First-principles data

Calculations on rhombohedral Be$_2$Cd$_2$S$_3$Te (No. 160) with PET-OMat-S (machine-learned potential) yield a bulk modulus K of 58 GPa.
With PET-MAD-S 1.6 (machine-learned potential), we obtain for trigonal Cs$_2$La$_2$SSe$_3$ (No. 156) a bulk modulus K of 34 GPa.
With SevenNet-0 (machine-learned potential), we obtain for tetragonal PdNi$_4$AlP (No. 123) a bulk modulus K of 182 GPa.
With PET-MAD-S 1.6 (machine-learned potential), we obtain for trigonal K$_6$OPo$_2$ (No. 164) a bulk modulus K of 17 GPa.
With optB88-vdW, we obtain for tetragonal Ba$_2$SrSc (No. 99) a bulk modulus K of 14 GPa.
Calculations on rhombohedral In$_2$Au$_3$P$_5$ (No. 160) with r2SCAN meta-GGA yield a bulk modulus K of 83 GPa.
With DFT (PBEsol), we obtain for tetragonal CoAgNi$_4$Ga$_2$ (No. 139) a bulk modulus K of 187 GPa.
With DFT (PBEsol), we obtain for monoclinic Sr$_5$S$_4$Se (No. 12) a bulk modulus K of 51 GPa.
Calculations on CsNaZn2P2 (P4mm) with DFT (PBEsol) yield a bulk modulus K of 25 GPa.
With DFT (PBEsol), we obtain for NbTi5C3N3 (P4mm) a bulk modulus K of 292 GPa.
With DFT (PBEsol), we obtain for rhombohedral La$_2$Rh$_3$Ge (No. 166) a bulk modulus K of 137 GPa.
With PET-OMat-S+D3(BJ) (machine-learned potential), we obtain for trigonal MgZn$_5$Se$_4$Te$_2$ (No. 157) a bulk modulus K of 55 GPa.